BeAl2Ta2O9 in Cc, #9
functional: DFT-r2SCAN
calculated band gap E_g: 4.03 eV

yttrium(III) telluride in Immm, #71
functional: r²SCANh
calculated smallest direct band-gap energy E_g,dir: 2.11 eV
theoretical density: 5.20 g cm⁻³
ΔE vs. competing phases: 27 meV atom⁻¹

CdBi4 in P21/c, #14
functional: r²SCAN+rVV10
elastic shear modulus: 7 GPa
modulus of elasticity: 20 GPa

Hf2Al4C5 in R-3m, #166, (0001) face
functional: r²SCAN+D4
surface energy: 1.34 J m⁻²

ZnZr2WO8 in P-1, #2
functional: DFT-r2SCAN
magnetic moment per atom: 0.00 μB/atom

PbCeTeO6 in P212121
functional: DFT-PBEsol
heat of formation: -1.86 eV per atom

HgGa2P3H3Te in Cmc21, #36
functional: HSEsol
heat of formation: -0.22 eV per atom

Ti3Re2Ge3 in P63/mcm, #193
functional: DFT-PBEsol
theoretical density: 10.01 g cm⁻³
ΔE vs. competing phases: 154 meV atom⁻¹
N(E_F): 1.03 per eV per atom

CdZn3(CN2)4 in C2, #5
functional: r²SCAN+rVV10
theoretical density: 3.97 g cm⁻³
ΔE vs. competing phases: 28 meV atom⁻¹
cohesive energy of the solid: 4.82 eV per atom

Mg4Te3Br2 in I-4m2, #119
functional: Meep, on r²SCAN+rVV10 with the gap of HSE06
extinction ratio of the wire grid at 193 nm: 26.1 dB
TM transmittance of the wire-grid polarizer at 193 nm: 28 %

MgPtBi in F-43m, #216
functional: DFT-r2SCAN
incompressibility: 92 GPa

Zr(SeO3)2 in Pa-3
functional: r²SCAN+rVV10
elastic shear modulus: 20.4 GPa
modulus of elasticity: 49.6 GPa